Computed values

| crystal | case | functional | remark | log10 of an upper bound on the total one-step unimolecular decomposition rate in s⁻¹ (100 °C) | log10 of an upper bound on the total one-step unimolecular decomposition rate in s⁻¹ (200 °C) | log10 of an upper bound on the total one-step unimolecular decomposition rate in s⁻¹ (300 °C) | log10 of an upper bound on the total one-step unimolecular decomposition rate in s⁻¹ (400 °C) | temperature at which an upper bound on the total one-step unimolecular decomposition rate reaches 0.01 s⁻¹ [°C] |
|---|---|---|---|---|---|---|---|---|
| gaseous CH2CCHNH2 | N₂ bath gas at 100 Pa, reactant at 10 Pa | unimolecular rate theory on CCSD(T)//PBE0-D3(BJ) | the same calculation in ωB97M-V missed its lab check on main-group rates; faster routes may be missing | -26.3 | -16.9 | -11.0 | -6.9 | 595 |